Calculated properties

[HSE06 (relaxed in HSE06) + transition-state theory with r2SCAN prefactors] oxygen vacancy in amorphous mixed In–Ga oxide, metal ratio In:Ga = 1:1, 180-atom model no. 8 (remark: a learned potential made the glass; not checked against measurements): log10 of the defect's diffusivity in cm²/s (charge +2, at 100 °C) = -23.3, log10 of the defect's diffusivity in cm²/s (charge +2, at 200 °C) = -18.7, log10 of the defect's diffusivity in cm²/s (charge +2, at 300 °C) = -15.7, log10 of the defect's diffusivity in cm²/s (charge +2, at 400 °C) = -13.7
[GGA-PBEsol] TaN (tantalum(III) nitride) in Fm-3m, random distribution of Al on the Ta sublattice, defect-to-lattice-site ratio 12.0:100, corresponding to 24% of the tantalum positions (remark: the perfect host distorts too): density = 13.1 g/cm³, volume change from the perfect crystal with as many sites (uncertain by 0.5 points or more) = -4.2 %
[HSE06-D3(BJ)//r2SCAN+rVV10 with a ωB97M-V cluster correction] H/Si(001)-(2×1) with ε∥ = −1.5%, reaction C (second layer) + Si (top layer) → C (top layer) + Si (second layer) (direct exchange between the top two layers; the two bonded atoms swap places directly, with no adatom or vacancy to help), 2.29 nm² surface cell (remark: not checked against measurements; a spin crossing wasn't calculated; a structure isn't fully relaxed; its electronic state is in doubt): activation barrier = 3.26 eV, reverse barrier = 3.51 eV
[DFT-LDA] monoclinic (P21/c) Hf0.5Zr0.5O2 with N on 1.56% of the anion sites and F on 1.56% of the anion sites, unstressed, disorder represented by a single Hf16Zr16O62NF quasirandom cell (remark: not checked against measurements): shortest edge of the pseudocubic cell = 5.076 Å, middle edge of the pseudocubic cell = 5.158 Å, longest edge of the pseudocubic cell = 5.237 Å